Simulation summary

crystal, space group, case, method, remark, result
ScHf2N2, "Immm, No. 71", -, optB86b-vdW, -, electronic density of states near the Fermi level (within about 0.2 eV) 0.492 states/eV per atom
NbAuB, P-62m, -, HSE06, doubtful: it includes the strain energy of another functional's geometry, formation energy 0.04 eV atom⁻¹
ordered Ge0.75Si0.25, "P-4m2, No. 115", +3% uniaxial strain parallel to [001], r2SCAN, -, lattice parameter along the a axis 3.938 angstrom; unit-cell edge length c 5.771 angstrom; ρ_calc 4.565 g/cm3; mean NN distance 2.431 angstrom; shortest bond length from Si to its first coordination sphere 2.422 angstrom; longest center-to-vertex distance in the Si coordination polyhedron 2.422 angstrom
ordered Mg0.5Zn0.5PtO3, "R3, No. 146", -, MACE-MPA-0 (machine-learned potential), -, G_Hill 64.95 GPa; polycrystalline Young's modulus (Hill) 174.1 GPa; maximum phonon frequency at Γ (simulation cell) 599.2 cm⁻¹; alloy formation enthalpy from the R3c parent compounds MgPtO3 and ZnPtO3 5.397 meV/atom; Voigt-Reuss-Hill Poisson ratio ν_VRH 0.340; longitudinal acoustic velocity (polycrystalline average) 5.538 km/s